Simulation summary

DFT-r2SCAN gives B2 IrLu in Pm-3m, cubic a shear modulus of 43 GPa and a Young's modulus of elasticity of 119 GPa.